{"compound": "Nb3W2Si3C", "space_group": "P4/mmm, tetragonal", "method": "r2SCAN+rVV10", "enthalpy of formation [eV per atom]": -0.12}
{"compound": "BaSrLaAlO5", "space_group": "Ima2, orthorhombic", "method": "HSE06", "calculated band gap [eV]": 5.49}
{"compound": "Si15O8N14", "space_group": "Cc, monoclinic", "method": "r²SCAN", "net spin moment [μB per atom]": 0.00}
{"compound": "LuZrBe2Si2", "space_group": "P-3m1, trigonal", "method": "r²SCAN", "average energy of a set of vacancies [eV]": 2.69}
{"compound": "Zn5Re2N8", "space_group": "P-42m, tetragonal", "method": "r²SCAN", "theoretical density [g/cc]": 7.05, "energy relative to competing phases [meV per atom]": 61, "atomisation energy per atom [eV per atom]": 4.13}
{"compound": "Chevrel-phase UMo6S8 (11-20)", "method": "RPBE", "*CO adsorption energy ΔE from RPBE [eV]": -0.99}
{"compound": "Fe2Al3", "space_group": "C2/m, monoclinic", "method": "r²SCAN", "bulk modulus B_0 [GPa]": 131}
{"compound": "NiPbBi2 (001)", "space_group": "Pnma, orthorhombic", "system": "spin-unpolarized", "method": "r²SCAN", "surface energy σ [J/m2]": 0.16}
{"compound": "Co9Ge4B2", "space_group": "I-42m, tetragonal", "method": "r²SCAN", "bulk modulus B_0 [GPa]": 207}
{"compound": "In3AsSe6 (010)", "space_group": "P-1, triclinic", "method": "HSE06, as a correction to r2SCAN+rVV10", "ionization energy (HSE06) [eV]": 5.44, "HSE06 electron affinity of the most stable surface [eV]": 4.45}
{"compound": "Pd4Bi", "space_group": "R-3m", "method": "r²SCAN", "atomic volume [Å³ per atom]": 16.7}
{"compound": "Na2BaAl4Si4", "space_group": "I4/mmm, tetragonal", "method": "r²SCAN", "theoretical density [g/cc]": 2.80, "energy relative to competing phases [meV per atom]": 6, "atomisation energy per atom [eV per atom]": 3.63, "Fermi-level density of states [per eV per atom]": 0.17}
{"compound": "Ba6Sr20MgO26", "space_group": "I4mm, tetragonal", "method": "r²SCAN", "atomic volume [Å³ per atom]": 18.4}
{"compound": "scandium(III) sulfide (Sc2S3)", "space_group": "Fddd, orthorhombic", "experiment": "formation enthalpy = -1171.5 kJ/mol (298 K)", "method": "r2SCAN+rVV10", "enthalpy of formation [eV per atom]": -2.21}
{"compound": "Hf4Zr16O37S", "space_group": "P1, triclinic", "system": "compare: mixture", "method": "PBEsol against the same mixture relaxed again", "E(compound) − E(competing-phase mixture) in PBEsol [meV per atom]": 94}
{"compound": "Pd3Hg7", "space_group": "P21/m", "method": "r²SCAN", "theoretical density [g/cc]": 12.52, "energy relative to competing phases [meV per atom]": 21, "atomisation energy per atom [eV per atom]": 1.70, "Fermi-level density of states [per eV per atom]": 0.37}
{"compound": "K7LiPb8O12", "space_group": "P1, triclinic", "method": "r²SCAN", "net spin moment [μB per atom]": 0.00}
{"compound": "BaRhPdInPb", "space_group": "P4/nmm, tetragonal", "method": "r²SCAN", "calculated band gap [eV]": 0.00}
{"compound": "AlRhF6", "space_group": "R32, rhombohedral", "method": "HSE06", "calculated E_g (direct) [eV]": 3.92}
{"compound": "CsGa3Te4", "space_group": "P2/m, monoclinic", "method": "HSE06", "calculated band gap [eV]": 1.34}
{"compound": "Ag3Mg2TaO6", "space_group": "P6_3/mcm, hexagonal", "method": "r²SCAN", "enthalpy of formation [eV per atom]": -2.02}
{"compound": "uranium nitride (UN)", "space_group": "R-3m, rhombohedral", "system": "(01-12) facet, slab: large", "method": "BEEF-vdW, on RPBE's structures", "BEEF-vdW hydrogen adsorption energy E_ads [eV]": 0.12, "BEEF-vdW nitrogen adsorption energy E_ads [eV]": -0.12, "BEEF-vdW adsorption energy of H relative to that of N [eV]": 0.24}
{"compound": "Ba3Ga2C12", "space_group": "P-6m2, hexagonal", "method": "r2SCAN+rVV10", "G [GPa]": 74, "Young modulus [GPa]": 183}
{"compound": "thallium metaborate (TlBO2)", "space_group": "P4_1, tetragonal", "method": "r²SCAN", "theoretical density [g/cc]": 6.35, "energy relative to competing phases [meV per atom]": -7, "atomisation energy per atom [eV per atom]": 5.46}